Calculated properties

tetragonal Al2PdCaGe [I4mm] | SevenNet-0 (machine-learned potential) | ΔE_f: -0.7 eV atom⁻¹
tetragonal Pt3Fe [I4/mmm], (001)-plane biaxial strain: +0.75% | DFT-HSE06 | magnetization M: 1.2 μ_B/atom; vs lab value: unstrained Pt3Fe (disordered fcc, Fm-3m): saturation moment per atom = 1 μB (disordered by cold working, low temperature)
cubic Cu3Sb (copper(I) antimonide) [Pm-3m] | DFT-r2SCAN | volumetric mass density: 8.975 g/cm3 | average nearest-neighbor distance: 2.734 Å | length of lattice vector a: 3.866 Å | Cu-site bond length averaged over the 12 nearest neighbours: 2.734 Å
tetragonal NiPd3PtFe5 [P4mm] | DFT-PBEsol | average DOS within approximately ±0.2 eV of the Fermi level: 0.701 states/eV per atom | DOS spin polarization near E_F: -54.74 % | largest single-site spin moment (m_max): 2.869 Bohr magnetons
BaAu5Zn [I-4m2] | BLYP | average DOS within approximately ±0.2 eV of the Fermi level: 0.331 states/eV per atom
orthorhombic barium silicide | DFT-PBEsol | electron band mass: 0.33 mₑ
tetragonal Al4Ru5W [P4/mmm], 5 GPa | WC | average DOS within approximately ±0.2 eV of the Fermi level: 0.722 states/eV per atom
orthorhombic Ni4WHf2Ge4 [Immm] | AM05 | average DOS within approximately ±0.4 eV of the Fermi level: 0.604 states/eV per atom
Na5HCl4 [I4/mmm] | PET-MAD-S 1.6 (machine-learned potential) | isotropic shear modulus μ (Hill approximation): 16.74 GPa | E_Hill: 41.47 GPa | elastic constant C11: 48.14 GPa | elastic constant C12: 21.27 GPa | elastic constant C13: 11.37 GPa | elastic constant C33: 54.06 GPa
Fe5BSi2 [I4/mcm] | DFT-PBEsol | elastic constant C13: 107.4 GPa | elastic constant C33: 377.9 GPa | elastic constant C44: 91.82 GPa | largest single-site spin moment (m_max): 1.848 Bohr magnetons | isotropic Poisson ratio (VRH): 0.261 | polycrystalline longitudinal sound velocity: 7.221 km s⁻¹
rhombohedral InLaS2 [R-3m], 0.5 GPa | DFT-r2SCAN | V/N: 29 A^3/atom
triclinic NiAlMo8Ta2 [P-1] | DFT-PBEsol | wavenumber of the lowest-lying optical phonon at the Brillouin zone centre (negative if imaginary): 100.6 cm⁻¹
tetragonal Mn2VGe [P4/mmm], (100)-plane biaxial strain: -2.4% | DFT-PBEsol | calculated E_g: 0.0 eV
triclinic SnAgCl3 [P1] | DFT-PBEsol (remark: without LO-TO splitting) | highest-frequency Γ mode without LO–TO splitting: 238 cm⁻¹
tetragonal AuBGeS4 [I-4] | DFT-PBEsol | electron band mass: 0.27 mₑ
triclinic C12H12Cl4CuN2 [P-1] | DFT (LDA) (remark: doubtful: the run may have ended in a false, metastable or unconverged electronic or spin state) | magnetization M: 0.0 μ_B/atom